Crystal & Symmetry & Theory & Remark & Result \\
\hline
CsLi2VO4 & No. 121 & HSE06+BSE & - & E_b (lowest direct exciton) 2.357 eV; optical gap (lowest bright exciton) 3.507 eV; n_BSE(589 nm) 1.878 \\
LuAgOS & No. 67 & PBEsol & without LO-TO splitting & ω_max(Γ) 539 cm^-1 \\